Simulation summary

| Compound | Symmetry | Functional | Result |
|---|---|---|---|
| Be2SnSiAs4 | I-4 | G₀W₀@r2SCAN | calculated G₀W₀ quasiparticle band gap 1.52 eV |
| Mo3Ni20B6 | Fm-3m | DFT-PBEsol | G 106 GPa; elastic modulus (E) 281 GPa |
| Zr2VAl3 | R-3m | DFT-PBEsol | G 88 GPa; elastic modulus (E) 214 GPa |
| NaHf4GaPb2N2 | P63/mmc | DFT-r2SCAN | D_calc 11.35 g cm⁻³; energy relative to competing phases 94 meV atom⁻¹; cohesive energy per atom 5.37 eV atom⁻¹; electronic density of states at the Fermi level N(E_F) 0.29 per eV per atom |